First-principles data

crystal & symmetry & method & absorption threshold for vertical transitions at α = 1 μm⁻¹ [eV] & calculated onset energy in excess of the band gap Eg [eV] & absorption threshold for vertical transitions at α = 10 μm⁻¹ [eV] & absorption coefficient at 589 nm from direct transitions [per μm] & ideal solar cell efficiency η (thickness L = 0.5 μm, direct absorption) [%] \\
\hline
HfZrO4 & P-1 & r²SCAN shifted to the HSE06 gap & 5.46 & 0.08 & 6.23 & 0.00 & 0.0 \\
KTlBeCl4 & P21/m, monoclinic & r²SCAN shifted to the HSE06 gap + spin-orbit coupling & 5.26 & 0.01 & 5.35 & 0.00 & 0.0 \\